DFT results

a free-standing (101) film of 8 cation layers cut from polar orthorhombic (Pca21) Hf0.5Zr0.5O2, polar axis c, Hf and Zr in alternate planes, in-plane lattice relaxed, with areas as cut, with 1 × (OH⁻ added on the positive face and H⁺ added on the negative face) per 37 Å² cell by one-shot HSE06 on r²SCAN+rVV10 orbitals and geometries (remark: not checked against measurements; sensitive to the arrangement of H; the k-mesh can miss a band edge) => bulk-referenced electron affinity (positive polarization face) 1.24 eV, electron affinity from the bulk CBM at the negative polar surface 1.29 eV
isolated slab with 6 metal-atom layers built from bulk antipolar Pbca HfO2 in the (001) orientation, 10.0 × 5.2 × 5.0 Å cell setting, bare surfaces, lateral lattice parameters relaxed, areas from the unrelaxed slab by one-shot HSE06 on r²SCAN+rVV10 orbitals and geometries (remark: not checked against measurements; the k-mesh can miss a band edge) => electron affinity (EA) based on the bulk conduction band edge, averaged over the top and bottom surfaces 2.45 eV
free-standing ZrO2 slab (parent phase: monoclinic P21/c, orientation: (001), cation layers: 6), εxx = εyy = -3%, clean slab by one-shot HSE06 on r²SCAN+rVV10 orbitals and geometries (remark: not checked against measurements; the k-mesh can miss a band edge) => electron affinity (EA) based on the bulk conduction band edge, averaged over the top and bottom surfaces 3.03 eV
a free-standing (001) film of 6 cation layers cut from anatase (I41/amd) TiO2, 2×2 cell, with 3 × (O replaced by 2 F) on each face per 57 Å² cell by r²SCAN+rVV10 (remark: not checked against measurements; the k-mesh can miss a band edge) => electron affinity (EA) based on the bulk conduction band edge, averaged over the top and bottom surfaces 6.43 eV